Within r2SCAN meta-GGA, the (0001) surface of Mn2Co8Ir10B (P63/mmc) is found to have a specific surface energy of 1.83 J m⁻². MnV$_2$S$_3$ (Immm) was studied in HSE06 hybrid DFT, where its calculated minimum vertical gap between the valence and conduction bands equals 2.93 eV.